Si0.5Ge0.5(100)-(2×1), with one H on each dimer atom versus amorphous SiO2 with 4.1 OH per nm², initial uptake of GeH4 with no inhibitor, precursor pressure of 10 Pa by transition-state theory on ωB97M-V//r2SCAN+rVV10 (no better than guessing on published processes) (remark: r2SCAN+rVV10 missed its lab check on sticking probabilities; first steps on ideal surfaces, not a film's selectivity; one patch of a glass that a learned potential made; the reference surface relaxed to a lower form; the slab has a lower form; this approach missed its lab check on selectivity) → log10 of the uptake rate on H-terminated SiGe over that on SiO2 (400 °C) -4.1, log10 of the uptake rate on H-terminated SiGe over that on SiO2 (500 °C) -3.4, log10 of the uptake rate on H-terminated SiGe over that on SiO2 (600 °C) -2.9